nickel germanide (P4/nmm) by DFT-LDA -> formation energy -0.28 eV/atom
Fe3CoPt2 (P4/mmm) by rVV10 (remark: doubtful: it includes the strain energy of another functional's geometry) -> formation energy -0.07 eV/atom
Mg2Cd2ZnTe5 (R3m) by r2SCAN meta-GGA -> calculated band gap 1.57 eV
Y3Zn2Ga (P-3m1) by r2SCAN meta-GGA -> density 5.698 g/cm³, mean distance to the nearest neighbour 3.030 Å, lattice constant a 5.042 Å, lattice constant c 6.185 Å, mean distance from the Y site to its first shell of neighbours 3.248 Å
ordered Ta0.5Nb1.5Ni (Amm2), -0.8% isotropic strain within the (100) plane by r2SCAN meta-GGA -> volume 15.3 Å³/atom
Mg2HfO4 (C2/m) by TM -> formation energy -3.07 eV/atom
GeAsSe (C2/m) by HSE06+D3(BJ) -> calculated band gap 0.97 eV
GaB2Sb3 (Imm2) by r2SCAN meta-GGA -> formation energy 0.24 eV/atom